Calculated properties

Calculations on hexagonal LuIr3B2 (P6/mmm) with MACE-MPA-0 (machine-learned potential) yield an atomic volume of 13.3 Å³/atom.

Calculations on CaIrSn (P4/nmm) (+3% biaxial strain in the (001) plane) with PET-OMat-S (machine-learned potential) yield a softest optical mode frequency at q = 0 (negative if unstable) of 70.34 cm-1.